* AlZnMoTi (space group Pmmm, No. 47): SevenNet-0 (machine-learned potential) formation enthalpy -0.34 eV/atom